a-InGaZnO (In:Ga:Zn = 2:2:1), O atom (bonded to 3 Ga; 2.53 Å from the defect) at interstitial H (charge -1; as H on metal; nearest metals In at 2.0 Å, Ga at 2.1 Å, In at 2.2 Å, Ga at 2.6 Å and Ga at 3.0 Å); r2SCAN meta-GGA (remark: such values missed their lab check; a learned potential made the glass; usually not the lowest form at this charge); nuclear quadrupole coupling constant C_Q of ¹⁷O 6.26 MHz; EFG asymmetry parameter η 0.37
ScAl3 (space group Pm-3m), interstitial H (H(i)), competing low-energy geometry, H–Al coordination number 6, d(H–nearest ideal Al site) = 2.04 Å; r2SCAN meta-GGA; energy quantum of the softest of the three localised hydrogen vibrations with the host held fixed 101 meV; H vibrational energy ħω (middle of three modes, frozen host lattice) 101 meV; vibrational quantum hν of H in a rigid host (stiffest of three modes) 101 meV
gas-phase ion-pair formation e⁻ + SiCl2(NCMe) → SiCl2⁻ + MeCN⁺ + e⁻, NCMe: acetonitrile; ωB97M-V//ωB97X-D3(BJ) (remark: not checked against measurements); E_th (thermochemical, 0 K) 11.19 eV
sapphire (Al2O3), interstitial O (O(i)), charge +1, spin 1/2, about C1 symmetry, nucleus: O with 1 O at 1.33 Å and 1 Al at 1.76 Å, part of the defect and with the most spin; HSE06 hybrid DFT; p-projected spin magnetization within the atom's PAW sphere 0.506 electrons
amorphous In-Ga-Zn oxide (In:Ga:Zn = 1:2:1), O atom (bonded to 1 In and 2 Ga; 3.59 Å from the defect) at interstitial H (charge +1; as a hydroxyl; nearest metals Zn at 2.4 Å, Ga at 2.4 Å, In at 2.4 Å, Ga at 2.8 Å and In at 2.8 Å); LAK on r2SCAN geometries (remark: such values missed their lab check; a learned potential made the glass); nuclear quadrupole coupling constant C_Q of ¹⁷O 6.02 MHz
polar o-phase (Pca21) Hf0.5Zr0.5O2 (101) film with 12 layers of metal ions and vacuum on both sides, polar c axis, layer-by-layer Hf/Zr ordering, OH⁻ and H⁺ adsorbed on the positive and negative faces respectively, each at 1 per 37 Å²; r2SCAN+rVV10 (remark: not checked against measurements); average bond length in cation layer 1 from the positive polar surface 2.075 Å; average bond length in cation layer 2 from the positive polar surface 2.169 Å; average bond length in cation layer 3 from the positive polar surface 2.152 Å; average bond length in cation layer 4 from the positive polar surface 2.142 Å; average bond length in cation layer 5 from the positive polar surface 2.141 Å; average bond length in cation layer 6 from the positive polar surface 2.140 Å
amorphous SiO2 surface bearing 4.1 OH per square nanometer, etch step (*O)3SiF + CHF3(g) → (*O)2SiF2 + *OCHF2 (CHF3 breaking the Si-O back bond), cleavage of the 1.63 Å bond of the Si initially coordinated by F at 1.58 Å and O at 1.60, 1.61 and 1.63 Å, cell area 1.45 nm²; r2SCAN+rVV10 (remark: one patch of a glass that a learned potential made; one site of one small amorphous model; the reference surface relaxed to a lower form; the saddle may be that of another motion; the surface is metastable, as it has a lower form; charges from the smooth valence density); sum of the Bader charges of the atoms from the gas phase at the TS 0.01 e
HfO2 (space group Pca21), Sr substitutional on Hf (Sr(Hf)), ground-state structure at each charge state q; DD-r2SCAN (remark: not checked against measurements); relaxation volume for q = -2, E_F at the VBM 14.8 Å^3; relaxation volume at charge -2, Fermi level at the bottom of the conduction band 11.2 Å^3; formation energy shift per percent of tensile biaxial (001) strain, q = -2, at E_F = E_V -285 meV/%; linear coefficient of E_f(ε) for uniaxial stress in the [100] direction, ε > 0 in tension, charge state -2, ε_F at the VBM -40 meV/%